Calculated properties

Compound & Space group & Case & Functional & Remark & Voronoi spin population of the atom [electrons] \\
\hline
diamond cubic Si & Fd-3m & In on Si's site next to interstitial Si, charge 0, spin 1/2, about Cs symmetry, nucleus: Si with 4 Si at 2.36 to 2.37 Å, 4.35 Å from the atom with the most spin, mean of 2 alike & PBEsol on HSE06 geometries & probably depends on the cell's size & 0.013 \\